At the DFT-r2SCAN level, an O atom (bonded to 2 In, 1 Ga and 1 Zn; 3.53 Å from the defect) at an O vacancy holding two H (charge +2; as one H on metal and a hydroxyl; the missing O was bonded to 2 In and 2 Zn; nearest metals In at 2.2 Å, In at 2.6 Å, Zn at 2.7 Å, Zn at 3.0 Å and In at 3.8 Å) in amorphous phase of In-Ga-Zn-O with 2:1:2 cation stoichiometry (remark: not checked against measurements; a learned potential made the glass; the structure isn't a minimum in HSE06; without the cell's charged background, about 0.2 eV higher per unit of positive charge; with the core hole its sign may differ) shows an initial-state O 1s binding energy relative to the average for oxygen in the defect-free film of 0.38 eV and a ΔE_B(O 1s, initial state) with respect to the same site in the defect-free cell of 0.02 eV.